Computed values

r²SCAN run on MgO (Fm-3m), (001) surface, 12.7 Å film (remark: doubtful: it includes the strain energy of another functional's geometry) finished: specific surface energy = 1.17 J/m^2 [lab value: surface energy 1.2 J/m² ((001) face, extrapolated to 0 K, cleavage or contact angle)]